Calculated properties

1. first transition state in the aqueous cleavage of the W-O bond of WO2(OH)-OWO2OH (a cluster model of WO3) by two HF, 3 further explicit waters, etchant at 1 mol/L, its parts already together, a path on which the metal first binds the new group; at this point: W-F forms: ωB97M-V/SMD//B3LYP-D4 W–O(leaving group) Wiberg bond index 0.97, net atomic charge of the tungsten centre from intrinsic atomic orbitals 2.14 e, IAO charge on the leaving O -0.81 e, Wiberg bond order (WBO) of the forming tungsten–fluorine bond 0.05
2. a shorted capacitor of wurtzite AlN (0001) between Pt(111) electrodes, 12 cation planes thick, fcc Pt strained to fit the film, abrupt single-domain model: r2SCAN+rVV10 (remark: not checked against measurements) minimum principal strain of the electrode matched to the film (tensile positive) -3.5 %, major principal strain imposed on the electrode to fit the film (positive in tension) -3.5 %
3. non-crystalline In–Ga–Zn oxide with [In]:[Ga]:[Zn] = 1:3:2, O atom (neighbours Ga at 1.86 Å (which has 4 O), Zn at 1.97 Å (4 O), In at 2.14 Å (5 O); 2.59 Å from the defect) at an O vacancy holding two H (charge 0; as two H on metals; the missing O was bonded to 1 In, 1 Ga and 2 Zn; nearest metals Zn at 1.7 Å, Ga at 1.9 Å, Zn at 2.3 Å, In at 2.4 Å and Zn at 3.5 Å): HSE06 ΔSCF on r2SCAN geometries (remark: not checked against measurements; a learned potential made the glass) O 1s core-level shift (CLS) from the mean O binding energy in the pristine film -0.09 eV
4. gas-phase reaction InMe2(Me-amd) → InMe(Me-amd) + Me, Me-amd: N,N'-dimethylacetamidinato: a collision-limit estimate on ωB97M-V//PBE0-D3(BJ) (remark: not checked against measurements) upper limit of log10 k∞ (k∞ in s⁻¹) at 200 °C -12.2, upper limit of log10 k∞ (k∞ in s⁻¹) at 300 °C -6.8, upper limit of log10 k∞ (k∞ in s⁻¹) at 400 °C -3.0
5. 4H-silicon carbide (P6<sub>3</sub>mc, #186), interstitial Co (Co<sub>i</sub>), net magnetization 2 μB (q = +1), 1 μB (q = 0), metastable geometry for q = 0: HISS (remark: one charge is never the lowest (negative U); a lower electronic state was found; one vibration describes it poorly; such values missed their lab check) dimensionless Huang–Rhys coupling constant S for the defect relaxing in charge state +1 from its charge 0 geometry 45, effective mode energy in charge state +1, one-dimensional +1/0 configuration coordinate 26 meV, dimensionless Huang–Rhys coupling constant S for the defect relaxing in charge state 0 from its charge +1 geometry 41, effective mode energy in charge state 0, one-dimensional +1/0 configuration coordinate 23 meV, spectral width of the emission at T = 0 K (h⁺ capture, initial q = 0) 0.31 eV
6. bilayer WS<sub>2</sub> (0° twist, halfway between AbA BcB and AbA CaC), biaxially strained by +2%, stacking written from the bottom layer up, anion sites capitalized: r2SCAN+rVV10 (remark: not checked against measurements) energy difference ΔE with respect to the AbA BcB stacking order 14.93 meV per unit cell, spacing of the atomic planes bounding the van der Waals gap 3.221 angstrom
7. one F atom replacing one O atom in a-Ga<sub>2</sub>O<sub>3</sub>, at the position of a host O atom formerly bound to Ga (1.83 Å), Ga (1.90 Å) and Ga (1.93 Å): HISS (remark: a learned potential made the glass; not checked against measurements; one site in one model; includes a lasting rearrangement of the glass) (+/-) CTL below the CBM 0.36 eV
8. dissociation of adsorbed CH<sub>2</sub> into CH* and H* on Al-terminated θ-CuAl<sub>2</sub>(001): rev-vdW-DF2 (remark: this method missed its lab check; the surface itself rearranges) forward barrier E<sub>a</sub>,fwd, referenced to the adsorbed reactant 1.38 eV
9. Ti at the Σ3 (111)[1-10] symmetric tilt grain boundary in fcc Rh, one solute atom per 0.75 nm²: r²SCAN (remark: only its sign was checked against measurements; the host has moments that may be an artifact) Δ(2γ_int) per solute atom in the Rice-Wang model, solute at its most stable site on either fracture surface (negative = embrittling) -0.32 eV, W<sub>sep</sub>(segregated) − W<sub>sep</sub>(clean), solute at the lowest-energy site on either fracture surface -0.07 J/m²
10. the gas-phase dissociative ionization e⁻ + Mo(EtCp)(NO) → Mo(NO) + EtCp⁺ + 2 e⁻: r2SCAN-D4//ωB97X-D3(BJ) (remark: not checked against measurements; a ground state's spin is unsure) 0 K thermochemical threshold energy 11.15 eV
11. the gas-phase dissociative ionization e⁻ + SiF3(NHtBu) → SiF2(NHtBu)⁺ + F + 2 e⁻: ωB97M-V//ωB97X-D3(BJ) (remark: not checked against measurements) 0 K thermochemical threshold energy 13.98 eV
12. the gas-phase reaction AlMe2(OtBu) → AlMe(OtBu) + Me: a collision-limit estimate on r2SCAN-D4//PBE0-D3(BJ) (remark: not checked against measurements) upper limit of log10 k∞ (k∞ in s⁻¹) at 200 °C -16.9, upper limit of log10 k∞ (k∞ in s⁻¹) at 300 °C -10.8, upper limit of log10 k∞ (k∞ in s⁻¹) at 400 °C -6.5
13. molybdenum (Im-3m, #229), freestanding 0.44-nm-diameter nanowire oriented along the [100] direction, 3 atoms per period: RPBE on rescaled r2SCAN geometries (remark: not checked against measurements; partly reconstructed from the ideal cut) E − E<sub>bulk</sub> per atom at 0 K 2.497 eV per atom, surface excess energy based on nominal area at 0 K 2.74 J/m²
14. non-crystalline In–Ga–Zn oxide with [In]:[Ga]:[Zn] = 1:3:6, O atom (bonded to 1 In and 2 Zn; 3.29 Å from the defect) at an O vacancy (charge 0; the missing O was bonded to 1 Ga and 2 Zn; nearest metals Zn at 1.6 Å, Ga at 1.6 Å, Zn at 2.2 Å, Zn at 2.6 Å and Ga at 3.3 Å): HSE06 on r2SCAN geometries (remark: such values missed their lab check; a learned potential made the glass) C_Q(¹⁷O) 4.74 MHz
15. scission of surface-bound Co(C<sub>2</sub>H<sub>4</sub>)Cl into surface-bound CoCl and C<sub>2</sub>H<sub>4</sub> on Co(0001): harmonic transition-state theory on rev-vdW-DF2 (remark: this method missed its lab check on barriers) log10 of the rate constant of the forward reaction in s⁻¹ at 200 °C 8.9, log10 of the rate constant of the forward reaction in s⁻¹ at 300 °C 9.6, log10 of the rate constant of the forward reaction in s⁻¹ at 400 °C 10.1, log10 of the site-normalized backward rate constant in s⁻¹ at unit coverages, 300 °C 11.6
16. amorphous ternary oxide containing indium and gallium in a mole ratio of 1 to 1, In atom (bonded to 5 O and 1 H; to 6 O without the defect; 2.02 Å from the defect) at an O vacancy holding one H (charge -1; as H on metal; the missing O was bonded to 3 In and 1 Ga; nearest metals Ga at 1.7 Å, In at 1.8 Å, In at 2.5 Å, Ga at 3.6 Å and Ga at 3.7 Å): HSE06 on r2SCAN geometries (remark: such values missed their lab check, which had only other elements; a learned potential made the glass; metals trap two of the electrons, and in HSE06 such forms are almost never as stable as charge +1) ¹¹⁵In NQCC (C_Q) -271 MHz